Simulation summary

Ni2SnAs(001) slab in Pmmn, #59, thickness t = 6.5 Å | r2SCAN meta-GGA | surface energy: 1.03 J/m2
Zr4TiZn(010) slab in Cmmm, #65, thickness t = 12.9 Å | r2SCAN meta-GGA | surface energy: 1.72 J/m2
tetragonal double perovskite strontium zinc tungstate(100) slab, thickness t = 8.3 Å | HSE06 hybrid DFT | surface energy: 1.10 J/m2
HfGe2 in Cmcm, (100) surface, 3.8 Å film | DFT (PBEsol) | surface energy: 1.73 J/m2
La4RhPd(101) slab in P4/mcc, #124, thickness t = 9.5 Å | WC (remark: doubtful: it includes the strain energy of another functional's geometry) | surface energy: 1.03 J/m2
Nb8Fe(010) slab in Fmmm, #69, thickness t = 9.7 Å | MACE-MPA-0 (machine-learned potential) | surface energy: 2.21 J/m2
AgCu7(100) slab in I4/mmm, #139, thickness t = 3.7 Å | r2SCAN meta-GGA | surface energy: 1.55 J/m2
LaRuGe(100) slab in P4/nmm, #129, thickness t = 12.9 Å | r2SCAN meta-GGA | surface energy: 1.18 J/m2
ZrFe4Si2(001) slab in P42/mnm, #136, thickness t = 5.5 Å | r2SCAN meta-GGA | surface energy: 2.30 J/m2
Zr2VN3(010) slab in Immm, #71, thickness t = 6.7 Å | r2SCAN meta-GGA (remark: doubtful: it includes the strain energy of another functional's geometry) | surface energy: 1.66 J/m2
Pt2Cu5Ge(100) slab in Pbam, #55, thickness t = 13.1 Å | PET-OMat-S (machine-learned potential) | surface energy: 1.61 J/m2
MoGe2O6(001) slab in C2/c, #15, thickness t = 7.9 Å | HSE06 hybrid DFT (remark: doubtful: it includes the strain energy of another functional's geometry) | surface energy: 0.89 J/m2
SrPS4(110) slab in P-1, #2, thickness t = 10.8 Å | DFT (PBEsol) | surface energy: 0.05 J/m2
Sr2Cu(010) slab in C2/m, #12, thickness t = 4.3 Å | r2SCAN+D3(BJ)-ATM | surface energy: 0.60 J/m2
BiSO3F(010) slab in P21/m, #11, thickness t = 3.5 Å | SevenNet-l3i5 (machine-learned potential) | surface energy: 0.31 J/m2
In2SnO5(001) slab in Cmcm, #63, thickness t = 5.2 Å | HSE06 hybrid DFT | surface energy: 1.31 J/m2
NaCuC2 in P4/mmm, (110) surface, 13.1 Å film | DFT (PBEsol) | surface energy: 0.19 J/m2
K2MgGeS4(100) slab in C2, #5, thickness t = 3.5 Å | r2SCAN meta-GGA | surface energy: 0.36 J/m2
La2Ni3Si2 in C2/m, (100) surface, 9.5 Å film | PET-OMat-S (machine-learned potential) | surface energy: 0.97 J/m2
VO2 in I4/m, (100) surface, 5.0 Å film | HSE03 (remark: doubtful: it includes the strain energy of another functional's geometry) | surface energy: 0.51 J/m2
Au3Ag(100) slab in I4/mmm, #139, thickness t = 4.1 Å | HSE06 hybrid DFT (remark: doubtful: it includes the strain energy of another functional's geometry) | surface energy: 0.97 J/m2
Ga5AlP4As2(010) slab in Cm, #8, thickness t = 11.7 Å | optB88-vdW (remark: doubtful: it includes the strain energy of another functional's geometry) | surface energy: 0.82 J/m2
Mg2Pb3S4Se(11-20) slab in R-3m, #166, thickness t = 6.0 Å | PET-MAD-S 1.6 (machine-learned potential) | surface energy: 0.63 J/m2
UMoC2(100) slab in Pnma, #62, thickness t = 11.2 Å | DFT (PBEsol) | surface energy: 3.65 J/m2